DFT (r2SCAN) predicts that the (110) surface of NbNi2Sn in Fm-3m (10.8 Å film) has a surface energy of 1.46 J/m².
DFT (PBEsol) predicts that monoclinic InAlPSb in Cc has a calculated widest gap near the Fermi level of 0.939 eV and a calculated gap between filled and empty levels of 0.939 eV.
MACE-MPA-0 (machine-learned potential) gives the (10-10) surface of SrPb2Te3 in P-3m1 (11.9 Å film) a surface energy of 0.37 J/m².
rev-vdW-DF2 gives rhombohedral Ta₃NbS₈ in R3m an energy of formation of -1.20 eV per atom.